r²SCAN predicts that a neutral Sn-on-Pd antisite defect in PdSn2 [#225] (24-atom cell) (remark: doubtful) has a mean density of states in a window of roughly ±0.4 eV centred on E_F of 0.454 states/eV per atom.

r²SCAN+D3(BJ)-ATM gives Sc replacing Mo (next to 5 Se and 1 Te) in NbMo3Se7Te [#1] (1 in 6) a mean density of states in a window of roughly ±0.4 eV centred on E_F of 0.556 states/eV per atom.

LDA predicts that a neutral Sc-on-Zr antisite defect in ScZrS [#129] (24-atom cell) has a mean density of states in a window of roughly ±0.4 eV centred on E_F of 0.812 states/eV per atom.

HSE06 predicts that N substituting for C (next to 6 V) in VTaCSi [P-3m1] (1 in 8) has a mean density of states in a window of roughly ±0.4 eV centred on E_F of 0.327 states/eV per atom.

GGA-PBEsol predicts that P substituting for Se in Sc4SeTe5 [C2/m] (1 in 4) (remark: doubtful: it relaxed to a cell whose proportions differ from the given one's by over 8%) has a mean density of states in a window of roughly ±0.4 eV centred on E_F of 0.297 states/eV per atom.

HSE06 predicts that a neutral Si interstitial in Hf2RuSi2 [#127] (30-atom cell) has a mean density of states in a window of roughly ±0.4 eV centred on E_F of 0.256 states/eV per atom.

HSE06 gives Cd substituting for Cu (site 1 of 3) in Ag5Cu3 [P4mm] (1 in 12) a mean density of states in a window of roughly ±0.4 eV centred on E_F of 0.244 states/eV per atom.

GGA-PBEsol predicts that MoVSe2Te2 [#156] has a mean density of states in a window of roughly ±0.4 eV centred on E_F of 0.291 states/eV per atom, a degree of spin polarisation around E_F of -25.94 % and a largest atomic spin magnetic moment of 1.133 Bohr magnetons.

MS-PBEl gives Zn substituting for Fe in WFeCo2 [P4/mmm] (1 in 8) a mean density of states in a window of roughly ±0.4 eV centred on E_F of 0.651 states/eV per atom.

r²SCAN gives Sn replacing Si (12-fold site) in Cr2Nb2C3Si [#156] (25% Sn) a mean density of states in a window of roughly ±0.4 eV centred on E_F of 0.438 states/eV per atom, a degree of spin polarisation around E_F of 24.76 %, a M_tot per cell of 17.22 Bohr magnetons and a largest atomic spin magnetic moment of 2.202 Bohr magnetons.

HSE06 predicts that vanadium replacing Hf in HfAsP [#129] (1 in 8) has a mean density of states in a window of roughly ±0.4 eV centred on E_F of 0.254 states/eV per atom.

r²SCAN predicts that W substituting for Mo in ZrMo2B4 [C2/m] (1 in 10) has a mean density of states in a window of roughly ±0.4 eV centred on E_F of 0.338 states/eV per atom.

GGA-PBEsol gives Nb3WVC5 [R3m] a mean density of states in a window of roughly ±0.4 eV centred on E_F of 0.451 states/eV per atom.

HSE06 predicts that AuCu3Al2 [#15] has a mean density of states in a window of roughly ±0.4 eV centred on E_F of 0.177 states/eV per atom.

BEEF-vdW gives Ga substituting for Sn in Ag6SnSb [P4/mmm] (1 in 4) a mean density of states in a window of roughly ±0.4 eV centred on E_F of 0.287 states/eV per atom.

r²SCAN+SOC gives MgLa2YO [#123] a mean density of states in a window of roughly ±0.4 eV centred on E_F of 0.809 states/eV per atom.